Computed values

Mg4STe2Se (Pm) by PBEsol -> volume 28.6 Å³/atom
Ca2Au3Ga (Pmm2) by PBEsol -> bulk modulus 63 GPa
In2CdF4 (I4/mmm) by HSE06 -> computed smallest direct gap 1.969 eV
Al3PAsSb (Cm) by PET-OMAD-S (machine-learned potential) -> bulk modulus 65 GPa